At the DFT-PBEsol level, the (110) surface of BaRu2O8 in C2/m (4.7 Å film) shows a surface energy γ of 0.0 J m-2.
At the HISS level, a slab cut parallel to the (100) plane of PdSc2Si2 (about 13 Å thick (on the ordered crystal's own axes)) shows a computed energy band gap of 0.0 eV.
At the optPBE-vdW level, Nb2Ru3Ni3Al4 in P1 shows a density of electronic states g(E) within roughly 0.4 eV on either side of the Fermi level of 0.561 states/eV per atom.
According to PET-OMat-S+D3(BJ) (machine-learned potential), DySI in Pmmn (remark: not the ground state) has a volume of 33 Å3/atom.
At the DFT-PBEsol level, In2Ga3P5 in C2 shows a G_VRH of 43.16 GPa, a Young's modulus (Voigt–Reuss–Hill average) of 109.1 GPa, a Voigt-Reuss-Hill Poisson ratio ν_VRH of 0.263 and an empirical-model Hv of 6.517 GPa.
According to DFT-r2SCAN, a neutral N vacancy (V_N) in InTi3N2 in P63/mmc (48-atom cell, from the pure elements) has a ΔE_f of 3.8 eV.
According to DFT-r2SCAN, substitutional C on the N site (C_N) in Ba4N2F in R-3m (1 in 8) has a unit cell dimension a of 4.012 angstrom, a c lattice constant of 43.29 angstrom, a mean distance between the dopant and its 6 nearest neighbours of 2.793 angstrom and a change in average atomic volume of 1.726 %.
At the DFT-r2SCAN level, substitutional As on the Ge site (As_Ge) (site 2 of 2) in SnV12Ge3 in Pmmm (1 in 6) shows a density of electronic states g(E) within roughly 0.4 eV on either side of the Fermi level of 1.121 states/eV per atom.
At the HISS level, Mn2CrSrF8 in Cmmm (remark: not the ground state) shows a computed energy band gap of 4.1 eV.
According to rVV10, substitutional Pd on the Cu site (Pd_Cu) in CuSiO3 in Pmma (1 in 6) (remark: not the ground state) has a total spin moment m_s of the cell of 5 μB and a largest single-site spin moment (m_max) of 0.666 μB.
At the DFT-PBEsol level, Al2Cu3Zn3Ca4 in Pm (remark: doubtful) shows a ΔH_mix relative to Ca2Zn3Al (P63/mmc) and Ca2Cu3Al (P63/mmc) of -1.090 meV/atom.
According to vdW-DF-C09, a slab cut parallel to the (110) plane of AlAg2Ti (about 8 Å thick, with Nb for the outermost Ti) has a computed energy band gap of 0.0 eV.